Calculated properties

Compound, Symmetry, System, Functional, Remark, Result
Pb₅SnZnSe₇, "R3m, rhombohedral", uniaxial strain ∥ [0001]: -1%, PET-OMAD-S (machine-learned potential), -, "energy relative to the unstrained cell 0.334 meV/atom; uniaxial stress, positive in tension -0.392 GPa"
GeBi6Te10, R-3m, "-3.6% biaxial strain in the (0001) plane, other dimensions held", rev-vdW-DF2, -, "energy relative to the unstrained cell 27.13 meV/atom; mean in-plane stress, positive in tension -3.789 GPa"
FePt₄Zn, "P4/mmm, tetragonal", (001)-plane biaxial strain: -4.5%, DFT-LDA, -, "energy relative to the unstrained cell 70.35 meV/atom; mean in-plane stress, positive in tension -19.81 GPa"
Ba₂Au₃In₄Ga, "P4̄m2, tetragonal", (100)-plane biaxial strain: -1%, GGA-PBEsol, doubtful, energy relative to the unstrained cell 1.789 meV/atom
LiNbO3-type zinc metatitanate, -, uniaxial strain ∥ [0001]: +3.6%, rigid-ion Morse (force field), -, "energy relative to the unstrained cell 12.10 meV/atom; uniaxial stress, positive in tension 10.73 GPa"
strontium orthovanadate (Sr₃V₂O₈), "C2, monoclinic", "(001) biaxial strain, ε∥ = +1.6%, ε⊥ = 0", GGA-PBEsol, -, "energy relative to the unstrained cell 3.230 meV/atom; mean in-plane stress, positive in tension 2.578 GPa"
Pt3AuPd2Cu6, I4mm, +3% biaxial strain in the (100) plane, PET-OMat-S (machine-learned potential), -, "energy relative to the unstrained cell 12.37 meV/atom; mean in-plane stress, positive in tension 4.341 GPa"
Be₂HgZn₂Se₅, "R3m, rhombohedral", uniaxial strain ∥ [112̄0]: -1.5%, PET-OMat-S (machine-learned potential), -, "energy relative to the unstrained cell 1.118 meV/atom; uniaxial stress, positive in tension -1.073 GPa"